Calculated properties

| Crystal | Case | Theory | Remark | ΔE_seg from a substitutional site in bulk MoSi₂ (negative = attractive) [eV] |
|---|---|---|---|---|
| Si-site W at the symmetric tilt grain boundary with (112) boundary plane and [1-10] tilt axis in C11b MoSi₂ | substituting for Si 2.8 Å from the boundary plane, one solute atom per 0.82 nm² | r2SCAN | not checked against measurements | -1.34 |
| C substituting for Si at the coincidence interface of tetragonal MoSi2(110) with Si-terminated 3C-SiC(111) | substituting for Si 0.8 Å from the interface plane, one solute atom per 0.71 nm², matched at 4:9 surface cells, rotated by 0.1°, SiC strained by -2% and -2.3% | r2SCAN | not checked against measurements; an idealized interface, with no sites tried inside the SiC; a lower, rearranged form isn't counted; the solute relaxes over 1 Å off that site | -1.72 |